DFT results

| formula | system | functional | remark | result |
|---|---|---|---|---|
| a-TiO$_{2}$ with an OH site density of 4.1 sites/nm² | reaction C4H9S* + H2 → BuSH + H* at a full inhibitor layer of butanethiol (bound by BuSH + OH* → C4H9S* + H2O; 2.7 per nm²), 1.46 nm² supercell, gas pressure 10 Pa | transition-state theory on HSE06-D3(BJ)//r2SCAN+rVV10 | r2SCAN+rVV10 missed its lab check on layers' densities and losses; one patch of a glass that a learned potential made; the loss may only thin the layer | base-10 logarithm of the per-site net rate in s⁻¹ at 150 °C, assuming no competing reactions -13.6; base-10 logarithm of the per-site net rate in s⁻¹ at 250 °C, assuming no competing reactions -9.5; base-10 logarithm of the per-site net rate in s⁻¹ at 350 °C, assuming no competing reactions -6.8; base-10 logarithm of the per-site net rate in s⁻¹ at 450 °C, assuming no competing reactions -4.9 |
| a-SiO$_{2}$ with an OH site density of 4.1 sites/nm² | reaction O-H* + HfCl4 → O-HfCl3* + HCl at a full inhibitor layer of (3-aminopropyl)triethoxysilane (bound by APTES + H* → SiC7H18NO2* + C2H6O; 1.4 per nm²), less one molecule per cell,, 1.45 nm² supercell, gas pressure 10 Pa | transition-state theory on r2SCAN+rVV10 | not checked against measurements; one patch of a glass that a learned potential made; the slab has a lower form; with estimated vibrations | base-10 logarithm of the per-site net rate in s⁻¹ at 150 °C, assuming no competing reactions 3.2; base-10 logarithm of the per-site net rate in s⁻¹ at 250 °C, assuming no competing reactions 4.1; base-10 logarithm of the per-site net rate in s⁻¹ at 350 °C, assuming no competing reactions 4.1 |
| bare Ru(0001) | reaction C2H5S* + H2 → EtSH + H* at a full inhibitor layer of ethanethiol (bound by EtSH → C2H5S* + ½ H2; 6.3 per nm²), 1.57 nm² cell, gas at 10 Pa | transition-state theory on r2SCAN+rVV10 | this method missed its lab check on layers' densities and losses; a lower path may exist; the loss may only thin the layer | base-10 logarithm of the per-site net rate in s⁻¹ at 150 °C, assuming no competing reactions -6.0; base-10 logarithm of the per-site net rate in s⁻¹ at 250 °C, assuming no competing reactions -4.1; base-10 logarithm of the per-site net rate in s⁻¹ at 350 °C, assuming no competing reactions -2.9; base-10 logarithm of the per-site net rate in s⁻¹ at 450 °C, assuming no competing reactions -2.0 |
| a-Al$_{2}$O$_{3}$ with an OH site density of 7.2 sites/nm² | reaction Ru(tmm)(CO)3 → Ru(tmm)(CO)2* + CO (Ru(tmm)(CO)3 = tricarbonyl(trimethylenemethane)ruthenium) at a full inhibitor layer of bis(dimethylamino)dimethylsilane (bound by SiMe2(NMe2)2 + H* → SiC4H12N* + C2H7N; 1.8 per nm²), less one molecule per cell,, 1.11 nm² supercell, gas pressure 10 Pa | transition-state theory on ωB97M-V//r2SCAN+rVV10 | not checked against measurements; an unconfirmed saddle; one patch of a glass that a learned potential made; the slab has a lower form; with estimated vibrations | base-10 logarithm of the per-site net rate in s⁻¹ at 150 °C, assuming no competing reactions -10.7; base-10 logarithm of the per-site net rate in s⁻¹ at 250 °C, assuming no competing reactions -8.7; base-10 logarithm of the per-site net rate in s⁻¹ at 350 °C, assuming no competing reactions -7.3 |
| clean (110) surface of molybdenum | reaction SiH3(NiPr2) → SiH3* + NiPr2* (SiH3(NiPr2) = (diisopropylamino)silane) at a full inhibitor layer of aniline (bound by aniline → C6H6N* + ½ H2; 2.6 per nm²), 1.54 nm² supercell, gas pressure 10 Pa | transition-state theory on optB88-vdW//r2SCAN+rVV10 | not checked against measurements; from a constrained structure, not a true saddle; the final products' energy is unknown; the inhibitors move aside, over an unknown barrier; with estimated vibrations | base-10 logarithm of the per-site net rate in s⁻¹ at 150 °C, assuming no competing reactions -53.2; base-10 logarithm of the per-site net rate in s⁻¹ at 250 °C, assuming no competing reactions -43.3; base-10 logarithm of the per-site net rate in s⁻¹ at 350 °C, assuming no competing reactions -36.6 |
| amorphous Si3N4 with 4.3 NH2 and 4.3 NH per nm² | reaction NH2* + pyrrole → NC4H4* + NH3, 1.16 nm² cell, gas at 10 Pa | transition-state theory on ωB97M-V//r2SCAN+rVV10 | r2SCAN+rVV10 missed its lab check on sticking probabilities; its edge-sharing tetrahedra may be unusually reactive; one patch of a glass that a learned potential made; the slab has a lower form; with estimated vibrations | base-10 logarithm of the per-site net rate in s⁻¹ at 150 °C, assuming no competing reactions -11.2; base-10 logarithm of the per-site net rate in s⁻¹ at 250 °C, assuming no competing reactions -9.1; base-10 logarithm of the per-site net rate in s⁻¹ at 350 °C, assuming no competing reactions -7.7; base-10 logarithm of the per-site net rate in s⁻¹ at 450 °C, assuming no competing reactions -6.7 |
| clean TiN(100) | reaction OctSH → C8H17S* + H* (by S-H scission, with the H going to the surface's N; OctSH = 1-octanethiol), 1.78 nm² supercell, gas pressure 10 Pa | transition-state theory on optB88-vdW//r2SCAN+rVV10 | r2SCAN+rVV10 missed its lab check on sticking probabilities; the product can fall back, so it assumes a further step that takes 1 s | base-10 logarithm of the per-site net rate in s⁻¹ at 150 °C, assuming no competing reactions -1.0; base-10 logarithm of the per-site net rate in s⁻¹ at 250 °C, assuming no competing reactions -1.8; base-10 logarithm of the per-site net rate in s⁻¹ at 350 °C, assuming no competing reactions -4.0; base-10 logarithm of the per-site net rate in s⁻¹ at 450 °C, assuming no competing reactions -5.6 |
| clean (110) surface of tungsten | reaction AlEt3 → AlEt2* + Et* (AlEt3 = triethylaluminium) at a full inhibitor layer of (dimethylamino)trimethylsilane (bound by SiMe3(NMe2) → SiC5H14N* + ½ H2; 2.0 per nm²), less one molecule per cell,, 1.48 nm² supercell, gas pressure 10 Pa | transition-state theory on rev-vdW-DF2//r2SCAN+rVV10 | not checked against measurements; the product can fall back, so it assumes a further step that takes 1 s; with estimated vibrations | base-10 logarithm of the per-site net rate in s⁻¹ at 150 °C, assuming no competing reactions -0.1; base-10 logarithm of the per-site net rate in s⁻¹ at 250 °C, assuming no competing reactions 0.1; base-10 logarithm of the per-site net rate in s⁻¹ at 350 °C, assuming no competing reactions 0.2 |
| a-HfO$_{2}$ with an OH site density of 6.7 sites/nm² | reaction C4H12NOSi* + H2O → C4H13NOSi + OH* at a full inhibitor layer of bis(dimethylamino)dimethylsilane (bound by SiMe2(NMe2)2 + H* → SiC4H12N* + C2H7N; 1.7 per nm²), 1.19 nm² supercell, gas pressure 10 Pa | transition-state theory on HSE06-D3(BJ)//r2SCAN+rVV10 | r2SCAN+rVV10 missed its lab check on layers' densities and losses; one patch of a glass that a learned potential made | base-10 logarithm of the per-site net rate in s⁻¹ at 150 °C, assuming no competing reactions -5.9; base-10 logarithm of the per-site net rate in s⁻¹ at 250 °C, assuming no competing reactions -3.4; base-10 logarithm of the per-site net rate in s⁻¹ at 350 °C, assuming no competing reactions -1.7; base-10 logarithm of the per-site net rate in s⁻¹ at 450 °C, assuming no competing reactions -0.5 |